## huntite-type EuAl3B4O12, F on the O site (site 2 of 3), site fraction 1/24
DFT-PBEsol results
lattice constant a: 9.385 Å
lattice constant c: 7.306 Å
mean distance from the doped site to its nearest neighbour: 1.486 Å
change in volume per atom: 1.377 %

## tetragonal ScTiSi (scandium titanium silicide) (P4/nmm, No. 129)
DFT (r2SCAN) results
lattice constant a: 3.892 Å
lattice constant c: 7.207 Å

## rhombohedral ZnMn2SnO6 (zinc manganese tin oxide) (R3, No. 146)
DFT (r2SCAN) results
lattice constant a: 5.157 Å
lattice constant c: 14.02 Å

## SrBi2O6 (P-31m), Ti substituting for Bi, 1 in 6
DFT (r2SCAN) results
lattice constant a: 5.518 Å
lattice constant c: 5.345 Å
mean distance from the doped site to its 6 nearest neighbours: 1.972 Å
change in volume per atom: -2.284 %

## rhombohedral Ba2LaRuO6 (barium lanthanum ruthenium oxide) (R-3, No. 148), Ga on the Ru site, site fraction 1/4
DFT (r2SCAN) results
remark: not the ground state
lattice constant a: 6.075 Å
lattice constant c: 14.69 Å
mean distance from the doped site to its 6 nearest neighbours: 2.004 Å
change in volume per atom: -0.264 %

## rhombohedral YRh4Ga2Al intermetallic (R-3m, No. 166)
DFT (r2SCAN) results
lattice constant a: 4.334 Å
lattice constant c: 22.16 Å
density: 9.216 g/cm³
mean distance to the nearest neighbour: 2.561 Å
shortest distance between two atoms: 2.465 Å

## tetragonal Ir4NiCuGa2 intermetallic (P4/mmm, No. 123), Pt on the Ni site, site fraction 1/4
DFT-PBEsol results
lattice constant a: 4.225 Å
lattice constant c: 5.957 Å
mean distance from the doped site to its 8 nearest neighbours: 2.622 Å
change in volume per atom: 1.397 %

## karrooite (magnesium dititanate) (Cmcm, No. 63), Ag on the Mg site, site fraction 1/6
DFT (r2SCAN) results
lattice constant a: 3.731 Å
lattice constant b: 9.798 Å
lattice constant c: 10.09 Å
mean distance from the doped site to its 6 nearest neighbours: 2.234 Å
change in volume per atom: 1.598 %